Computed values

| crystal | space group | method | remark | magnetic moment [Bohr magnetons per atom] |
|---|---|---|---|---|
| CdSrNa$_{2}$Sb$_{2}$ | Pmc2$_{1}$ | r2SCAN | - | 0.0 |
| NaLiS | P4/nmm | r2SCAN | - | 0.0 |
| CsGeF$_{3}$ | R3m | r²SCAN+rVV10 | - | 0.0 |
| MoSeO$_{5}$ | Cm | r²SCAN+U | - | 0.0 |
| AlO(OH) | Pmn21 | HSE06 | - | 0.0 |
| AlFeBaO$_{4}$ | Pm | r²SCAN+U | - | 0.0 |
| WCr$_{2}$Ra$_{3}$O$_{9}$ | R-3m | r²SCAN+U+rVV10 | - | 0.0 |
| Ba4ScMo3F20 | P-1 | r²SCAN+U | the magnetic order is undecided | 0.1 |
| AuAgK$_{2}$ | Fm-3m | r²SCAN+rVV10 | - | 0.0 |
| PtNiCo$_{4}$ | C2 | r2SCAN | - | 1.4 |
| CuBe2BS4 | Pmn21 | PBE | - | 0.0 |
| Mn16Ge9 | I4/mmm | r2SCAN | - | 0.0 |
| HgMg$_{2}$F$_{6}$ | C2/m | HSE06 | - | 0.0 |
| BaRa$_{3}$Si$_{2}$O$_{4}$ | Pmn2$_{1}$ | r2SCAN | - | 0.0 |
| NiMnF8 | C2/m | r²SCAN+U | the magnetic order is undecided | 0.0 |
| PdFr$_{2}$Br$_{2}$Cl$_{2}$ | Cmmm | r²SCAN+rVV10 | - | 0.0 |
| In$_{9}$Sc | C2/m | r2SCAN | - | 0.0 |
| In$_{2}$TlNaSe$_{4}$ | P-6m2 | r²SCAN+rVV10 | - | 0.0 |
| FeLi$_{5}$O$_{4}$ | Aea2 | PBE | - | 0.0 |
| YCoGa5 | P4/mmm | PBE | - | 0.0 |
| Ba1 Ni1 O2 | P3121 | r²SCAN+U | - | 0.5 |
| AlOF | Pmmn | r2SCAN | - | 0.0 |
| Hf6Co8Ir8Si7 | Fm-3m | r2SCAN | - | 0.0 |
| Fe$_{3}$Th$_{3}$Sb$_{4}$ | I-43d | r2SCAN | - | 0.6 |